- CoGe$_{2}$ (Cmce), (001) surface plane, top layer Ge, then 2 Co: DFT-r2SCAN work function φ 4.50 eV
- Ti$_{3}$AlC$_{4}$ (Pm-3m), (210) surface plane, top layer half a layer of Ti$_{2}$C$_{2}$, then TiAlC$_{2}$: DFT-r2SCAN work function φ 4.45 eV
- CaLaBi$_{6}$ (P4/mmm), (001) surface plane, top layer half a layer of Bi, then CaBi: r²SCAN+rVV10 work function φ 4.25 eV
- CeCuAl$_{3}$ (I4mm), (112) surface plane, top layer Al, then CeAl$_{2}$: DFT-r2SCAN work function φ 4.03 eV
- BaScCo$_{4}$P$_{4}$ (P4/mmm), (100) surface plane, top layer ScCo$_{2}$P$_{2}$, then BaCo$_{2}$P$_{2}$: DFT-r2SCAN work function φ 4.63 eV
- ErCoC$_{2}$ (Amm2), (111) surface plane, top layer C, then C and Er: DFT-r2SCAN work function φ 3.91 eV
- Sr$_{2}$RhO$_{4}$ (I4/mmm), (101) surface plane, top layer half a layer of O, then RhO: DFT-r2SCAN work function φ 5.29 eV
- VFe (Pm-3m), (111) surface plane, top layer V, then Fe: DFT-r2SCAN work function φ 3.63 eV
- ScTiFe4 (F-43m), (111) surface, ending in 3 Fe over Ti: DFT-r2SCAN work function φ 4.36 eV
- Mg2Ir5GaB2 (P4/mbm), (110) surface, ending in MgIr2 over B: DFT-r2SCAN work function φ 4.82 eV
- CuGe2As3 (Imm2), (011) surface, ending in As over Ge: DFT-r2SCAN work function φ 5.18 eV
- La3Co2Zn2 (C2/m), (20-1) surface, ending in La over LaZn: DFT-r2SCAN work function φ 2.72 eV
- La4Pt2Bi (Cmcm), (010) surface, ending in 2 La over La: DFT-r2SCAN work function φ 2.43 eV
- SmRu$_{2}$Ge$_{2}$ (I4/mmm), (103) surface plane, top layer Ru, then Ge: DFT-r2SCAN work function φ 4.18 eV
- LaRuGe3 (I4mm), (001) surface, ending in 2 Ge over Ru: DFT-r2SCAN work function φ 4.16 eV
- Mn2FeAl (Imm2), (001) surface, ending in MnAl over MnFe: DFT-r2SCAN work function φ 4.42 eV